Computed values

Crystal & Space group & Theory & Result \\
\hline
tetragonal AuKO & I4/mmm & r2SCAN & V$_{zz}$(K) 2.43 ×10²¹ V/m²; EFG asymmetry (K) 0.96; size of the K NMR quadrupolar coupling C$_Q$ 3.54 MHz; K NQR frequency ν$_{NQR}$ (highest line) 2.02 MHz; V$_{zz}$(O) -11.7 ×10²¹ V/m²; EFG asymmetry (O) 0.29 \\
UNi2Ge2 & I4/mmm & r2SCAN & V$_{zz}$(Ni) 1.03 ×10²¹ V/m²; EFG asymmetry (Ni) 0.00; size of the Ni NMR quadrupolar coupling C$_Q$ 4.02 MHz; Ni NQR frequency ν$_{NQR}$ (highest line) 2.01 MHz; V$_{zz}$(Ge) 8.27 ×10²¹ V/m²; EFG asymmetry (Ge) 0.00 \\
RbAg3TeSe & C2/m & r²SCAN+rVV10 & V$_{zz}$(Se) 5.59 ×10²¹ V/m²; EFG asymmetry (Se) 0.10 \\
Sr3PdAg3 & C2/m & r2SCAN & V$_{zz}$(Pd) 6.17 ×10²¹ V/m²; EFG asymmetry (Pd) 0.63; size of the Pd NMR quadrupolar coupling C$_Q$ 98.4 MHz; Pd NQR frequency ν$_{NQR}$ (highest line) 27.7 MHz \\
tetragonal GaGe$_2$Sr$_5$ & I4/mcm & r2SCAN & V$_{zz}$(Ga) -7.09 ×10²¹ V/m²; EFG asymmetry (Ga) 0.00; size of the Ga NMR quadrupolar coupling C$_Q$ 29.3 MHz; Ga NQR frequency ν$_{NQR}$ (highest line) 14.7 MHz; V$_{zz}$(Ge) 10.3 ×10²¹ V/m²; EFG asymmetry (Ge) 0.49 \\
orthorhombic Bi$_3$Cl$_2$KO$_4$ & Cmcm & r2SCAN & V$_{zz}$(K) 0.49 ×10²¹ V/m²; EFG asymmetry (K) 0.62; size of the K NMR quadrupolar coupling C$_Q$ 0.710 MHz; K NQR frequency ν$_{NQR}$ (highest line) 0.377 MHz; V$_{zz}$(O) -7.20 ×10²¹ V/m²; EFG asymmetry (O) 0.29 \\
MgFe2P2 & I4/mmm & r2SCAN & V$_{zz}$(P) 3.18 ×10²¹ V/m²; EFG asymmetry (P) 0.02 \\
trigonal Cu$_2$FeGaO$_4$ & P$\bar{3}$m1 & r²SCAN+U & V$_{zz}$(Cu) -8.06 ×10²¹ V/m²; EFG asymmetry (Cu) 0.00; size of the Cu NMR quadrupolar coupling C$_Q$ 42.9 MHz; Cu NQR frequency ν$_{NQR}$ (highest line) 21.4 MHz; V$_{zz}$(Fe) 2.62 ×10²¹ V/m²; EFG asymmetry (Fe) 0.04 \\
monoclinic PtRhS$_4$ & C2/m & r²SCAN+rVV10 & V$_{zz}$(Rh) 3.97 ×10²¹ V/m²; EFG asymmetry (Rh) 0.38 \\
monoclinic Br$_5$CaGeTl & C2/c & r²SCAN+rVV10 & V$_{zz}$(Tl) 8.73 ×10²¹ V/m²; EFG asymmetry (Tl) 0.02; V$_{zz}$(Ca) 1.86 ×10²¹ V/m²; EFG asymmetry (Ca) 0.45; size of the Ca NMR quadrupolar coupling C$_Q$ 1.83 MHz; Ca NQR frequency ν$_{NQR}$ (highest line) 0.384 MHz \\
Li2In2GeSe6 & Cc & r²SCAN+rVV10 & V$_{zz}$(Ge) 0.69 ×10²¹ V/m²; EFG asymmetry (Ge) 0.72; size of the Ge NMR quadrupolar coupling C$_Q$ 3.25 MHz; Ge NQR frequency ν$_{NQR}$ (highest line) 0.517 MHz \\
trigonal CdCl$_6$IrNa & P$\bar{3}$1c & r²SCAN+rVV10 & V$_{zz}$(Cl) 17.3 ×10²¹ V/m²; EFG asymmetry (Cl) 0.76; size of the Cl NMR quadrupolar coupling C$_Q$ 34.1 MHz; Cl NQR frequency ν$_{NQR}$ (highest line) 18.6 MHz \\
cubic Au$_4$BiIn & F$\bar{4}$3m & r2SCAN & V$_{zz}$(In) 0.00 ×10²¹ V/m²; V$_{zz}$(Bi) 0.00 ×10²¹ V/m² \\
orthorhombic AgSnSrZn$_2$ & Imm2 & r2SCAN & V$_{zz}$(Sr) 1.71 ×10²¹ V/m²; EFG asymmetry (Sr) 0.18; size of the Sr NMR quadrupolar coupling C$_Q$ 12.6 MHz; Sr NQR frequency ν$_{NQR}$ (highest line) 2.10 MHz; V$_{zz}$(Ag) -2.96 ×10²¹ V/m²; EFG asymmetry (Ag) 0.53 \\
rhombohedral Ca$_2$Pd$_8$PtSr & R$\bar{3}$m & r2SCAN & V$_{zz}$(Sr) 5.91 ×10²¹ V/m²; EFG asymmetry (Sr) 0.00; size of the Sr NMR quadrupolar coupling C$_Q$ 43.6 MHz; Sr NQR frequency ν$_{NQR}$ (highest line) 7.27 MHz; V$_{zz}$(Ca) 0.61 ×10²¹ V/m²; EFG asymmetry (Ca) 0.00 \\
orthorhombic Cu$_6$HfZr & Pmm2 & r2SCAN & V$_{zz}$(Hf) 11.3 ×10²¹ V/m²; EFG asymmetry (Hf) 0.62; size of the Hf NMR quadrupolar coupling C$_Q$ 922 MHz; Hf NQR frequency ν$_{NQR}$ (highest line) 190 MHz; V$_{zz}$(Zr) 5.22 ×10²¹ V/m²; EFG asymmetry (Zr) 0.64 \\
tetragonal Am$_2$Bi & I4/mmm & r²SCAN+rVV10 & V$_{zz}$(Bi) -1.86 ×10²¹ V/m²; EFG asymmetry (Bi) 0.00; size of the Bi NMR quadrupolar coupling C$_Q$ 19.0 MHz; Bi NQR frequency ν$_{NQR}$ (highest line) 3.17 MHz \\
orthorhombic AsNi$_2$Si & Pbca & r2SCAN & V$_{zz}$(Si) 2.15 ×10²¹ V/m²; EFG asymmetry (Si) 0.92; V$_{zz}$(As) 11.8 ×10²¹ V/m²; EFG asymmetry (As) 0.94; size of the As NMR quadrupolar coupling C$_Q$ 88.5 MHz; As NQR frequency ν$_{NQR}$ (highest line) 50.3 MHz \\
orthorhombic Ga$_2$InNi & Cmcm & r2SCAN & V$_{zz}$(Ni) -1.52 ×10²¹ V/m²; EFG asymmetry (Ni) 0.51; size of the Ni NMR quadrupolar coupling C$_Q$ 5.94 MHz; Ni NQR frequency ν$_{NQR}$ (highest line) 3.09 MHz; V$_{zz}$(In) -15.9 ×10²¹ V/m²; EFG asymmetry (In) 0.92 \\
Ta4NbGeB2 & I4/mcm & r2SCAN & V$_{zz}$(Ta) -13.0 ×10²¹ V/m²; EFG asymmetry (Ta) 0.42; size of the Ta NMR quadrupolar coupling C$_Q$ 994 MHz; Ta NQR frequency ν$_{NQR}$ (highest line) 209 MHz; V$_{zz}$(Nb) 8.91 ×10²¹ V/m²; EFG asymmetry (Nb) 0.00 \\
trigonal Al$_2$O$_9$Sr$_3$Zr & P$\bar{3}$m1 & r2SCAN & V$_{zz}$(Al) 0.16 ×10²¹ V/m²; EFG asymmetry (Al) 0.00; size of the Al NMR quadrupolar coupling C$_Q$ 0.581 MHz; Al NQR frequency ν$_{NQR}$ (highest line) 0.174 MHz; V$_{zz}$(Zr) -2.64 ×10²¹ V/m²; EFG asymmetry (Zr) 0.00 \\
hexagonal AlS$_7$TiY$_3$ & P6$_3$ & r2SCAN & V$_{zz}$(Y) -6.18 ×10²¹ V/m²; EFG asymmetry (Y) 0.19; V$_{zz}$(Al) -0.16 ×10²¹ V/m²; EFG asymmetry (Al) 0.34; size of the Al NMR quadrupolar coupling C$_Q$ 0.567 MHz; Al NQR frequency ν$_{NQR}$ (highest line) 0.166 MHz \\
Sc6Ge2SeS3 & C2/m & r2SCAN & V$_{zz}$(Ge) -0.99 ×10²¹ V/m²; EFG asymmetry (Ge) 0.40; size of the Ge NMR quadrupolar coupling C$_Q$ 4.68 MHz; Ge NQR frequency ν$_{NQR}$ (highest line) 0.769 MHz; V$_{zz}$(Se) 1.83 ×10²¹ V/m²; EFG asymmetry (Se) 0.63 \\
monoclinic Na$_2$TiSi$_4$O$_{11}$·2H$_2$O & P2$_1$/c & r2SCAN & V$_{zz}$(Na) 1.20 ×10²¹ V/m²; EFG asymmetry (Na) 0.48; size of the Na NMR quadrupolar coupling C$_Q$ 3.02 MHz; Na NQR frequency ν$_{NQR}$ (highest line) 1.57 MHz; V$_{zz}$(Ti) 3.56 ×10²¹ V/m²; EFG asymmetry (Ti) 0.99 \\
monoclinic Cs$_2$Cu$_2$Se$_4$Th & C2/m & r²SCAN+rVV10 & V$_{zz}$(Cs) -8.25 ×10²¹ V/m²; EFG asymmetry (Cs) 0.02; size of the Cs NMR quadrupolar coupling C$_Q$ 0.684 MHz; Cs NQR frequency ν$_{NQR}$ (highest line) 0.147 MHz; V$_{zz}$(Cu) -1.40 ×10²¹ V/m²; EFG asymmetry (Cu) 0.91 \\
orthorhombic C$_4$H$_6$BF$_4$LiO$_2$ & P2$_1$2$_1$2$_1$ & r²SCAN+rVV10 & V$_{zz}$(Li) -0.113 ×10²¹ V/m²; EFG asymmetry (Li) 0.37; size of the Li NMR quadrupolar coupling C$_Q$ 0.110 MHz; Li NQR frequency ν$_{NQR}$ (highest line) 0.056 MHz; V$_{zz}$(B) -0.43 ×10²¹ V/m²; EFG asymmetry (B) 0.11 \\
cubic NiO$_3$Sr & - & r²SCAN+U & V$_{zz}$(Sr) 0.01 ×10²¹ V/m²; V$_{zz}$(O) 14.7 ×10²¹ V/m²; EFG asymmetry (O) 0.00; size of the O NMR quadrupolar coupling C$_Q$ 9.10 MHz; O NQR frequency ν$_{NQR}$ (highest line) 2.73 MHz \\
orthorhombic Ag$_4$Mg & Immm & r2SCAN & V$_{zz}$(Mg) -0.10 ×10²¹ V/m²; EFG asymmetry (Mg) 0.10; size of the Mg NMR quadrupolar coupling C$_Q$ 0.469 MHz; Mg NQR frequency ν$_{NQR}$ (highest line) 0.140 MHz \\
cubic Ag$_7$Au & Fm$\bar{3}$m & r2SCAN & V$_{zz}$(Au) 0.00 ×10²¹ V/m² \\
Mn3O5F & C2/m & r²SCAN+U & V$_{zz}$(F) 10.8 ×10²¹ V/m²; EFG asymmetry (F) 0.90 \\
orthorhombic AsKLi$_2$ & Pmmn & r2SCAN & V$_{zz}$(K) 0.99 ×10²¹ V/m²; EFG asymmetry (K) 0.91; size of the K NMR quadrupolar coupling C$_Q$ 1.45 MHz; K NQR frequency ν$_{NQR}$ (highest line) 0.817 MHz; V$_{zz}$(Li) 0.30 ×10²¹ V/m²; EFG asymmetry (Li) 0.02 \\
tetragonal Au$_3$Cu$_4$Pt & I4/mmm & r2SCAN & V$_{zz}$(Cu) 1.16 ×10²¹ V/m²; EFG asymmetry (Cu) 0.42; size of the Cu NMR quadrupolar coupling C$_Q$ 6.17 MHz; Cu NQR frequency ν$_{NQR}$ (highest line) 3.18 MHz \\